| crystal | case | theory | remark | result |
|---|---|---|---|---|
| gaseous TaF5(AsH3) | name: (arsine)pentafluorotantalum | CCSD(T)//ωB97X-D3(BJ) | not checked against measurements | vertical IP 11.82 eV; adiabatic ionization energy (AIE) with the cation as a loose complex of fragments 9.66 eV; EA_v 0.08 eV; adiabatic electron affinity 0.83 eV; negative-ion vertical detachment energy 1.61 eV |
| gaseous TiPh(OMe)3 | name: trimethoxo(phenyl)titanium | r2SCAN-D4//ωB97X-D3(BJ) | not checked against measurements | vertical IP 8.22 eV; adiabatic ionisation potential (AIP) 7.60 eV; adiabatic electron affinity 0.48 eV; negative-ion vertical detachment energy 1.05 eV |
| gaseous Hf(NMe2)3(OSiH3) | name: tris(dimethylamido)(siloxo)hafnium | PBE0-D3(BJ)//ωB97X-D3(BJ) | not checked against measurements | vertical IP 7.55 eV; adiabatic ionisation potential (AIP) 6.95 eV |
| gaseous V(SiMe3)Cl3 | name: trichloro(trimethylsilyl)vanadium | B2GP-PLYP-D3(BJ)//ωB97X-D3(BJ) | not checked against measurements; spin-contaminated | vertical IP 7.85 eV; IP_ad (cation rearranges during geometry optimization) 6.46 eV; EA_v 2.65 eV; adiabatic electron affinity 3.27 eV; negative-ion vertical detachment energy 3.82 eV |
| gaseous B(iPr)3 | name: triisopropylborane | PBE0-D3(BJ)//ωB97X-D3(BJ) | - | vertical IP 9.12 eV; adiabatic ionisation potential (AIP) 8.37 eV |
| gaseous triaz | name: the neutral radical of the 1,3-diisopropyltriazenido ligand | CCSD(T)//ωB97X-D3(BJ) | not checked against measurements | vertical IP 7.92 eV; EA_v 1.29 eV; negative-ion vertical detachment energy 2.36 eV |
| gaseous CoCp(C2Me2) | name: (2-butyne)(cyclopentadienyl)cobalt | r2SCAN-D4//ωB97X-D3(BJ) | not checked against measurements; a ground state's spin is unsure | vertical IP 6.89 eV; adiabatic ionisation potential (AIP) 6.75 eV; EA_v 0.52 eV; adiabatic electron affinity 0.88 eV |
| gaseous Pt(vtms)(CO)2 | name: dicarbonyl(vinyltrimethylsilane)platinum | PBE0-D3(BJ)//ωB97X-D3(BJ) | not checked against measurements | vertical IP 8.70 eV; adiabatic ionisation potential (AIP) 8.06 eV; EA_v 0.45 eV; adiabatic electron affinity 0.66 eV; negative-ion vertical detachment energy 0.81 eV |